Computed values

formula & system & method & remark & quadrupole coupling C_Q of ¹⁷O [MHz] & field-gradient asymmetry η \\
\hline
amorphous InGaZnO$_4$ & O atom (of a hydroxyl; neighbours Ga at 1.87 Å (which has 4 O), In at 2.21 Å (6 O); H at 0.991 Å; 0.99 Å from the defect) at interstitial H (charge +1; as a hydroxyl; nearest metals Ga at 2.4 Å, Ga at 2.5 Å, In at 2.5 Å, In at 2.6 Å and Zn at 3.3 Å) & LAK on r2SCAN geometries & such values missed their lab check; a learned potential made the glass & 6.54 & 0.75 \\